orthorhombic Ni2TaTeSe [Pnma], (0 0 1)-oriented surface, treated as non-magnetic | r2SCAN+rVV10 | E_vac − E_F: 4.7 eV
orthorhombic Ti3Mo intermetallic [Immm], (1 0 1)-oriented surface | r2SCAN | E_vac − E_F: 3.6 eV
Ta4PtP [P4/mcc], (201) surface | r2SCAN | E_vac − E_F: 4.1 eV
orthorhombic Y3As2Se [Immm], (0 1 0)-oriented surface | r2SCAN | E_vac − E_F: 2.9 eV
monoclinic ordered Hf2.5Zr0.5N2 [C2/m], (4 0 1)-oriented surface | r2SCAN | E_vac − E_F: 3.6 eV
orthorhombic YTcRu intermetallic [Cmcm], (0 1 0)-oriented surface | r2SCAN | E_vac − E_F: 3.0 eV
cubic TiMo2Ge (titanium molybdenum germanide) [Fm-3m], (1 0 0)-oriented surface | PBEsol | E_vac − E_F: 4.0 eV
C49-titanium disilicide, (1 3 0)-oriented surface | r2SCAN+rVV10 | E_vac − E_F: 4.4 eV [lab value: TiSi2 (Fddd): work function = 3.95 eV]
cubic Ta6PtAl intermetallic [Pm-3], (2 0 1)-oriented surface | r2SCAN | E_vac − E_F: 4.3 eV
cubic platinum(II,IV) oxide [Pm-3n], (1 0 0)-oriented surface | r2SCAN | E_vac − E_F: 6.2 eV
triclinic CdSnP8 (cadmium tin phosphide) [P-1], (1 -1 0)-oriented surface | r2SCAN | E_vac − E_F: 4.5 eV
CaIrO3 [Cmcm], (130) surface | r2SCAN | E_vac − E_F: 3.8 eV